Formula	Symmetry	Method	Result
AsBePSi	Cc	r2SCAN	mass density 3.34 g/cm3; signed distance to the hull of all other phases (positive above) 4 meV/atom
CuGaSe₃Zn	Cm	r2SCAN	elastic shear modulus 31 GPa; Young's modulus E 80 GPa